DFT results

HSE predicts that a C atom (bonded to 4 Si at 1.90 to 2.03 Å; 1.2 Å from the defect's centre; 0.5 Å into the 4H-SiC from the interface at the C face (000-1) of 4H-SiC) at an O vacancy (charge 0; 0.7 Å into the amorphous SiO2 from the interface at the C face (000-1) of 4H-SiC) in a stack of SiO2/4H-SiC (polar faces) (remark: one small model of the interface) has a carbon partial atomic charge (IAO scheme, ground state) of -1.04 e.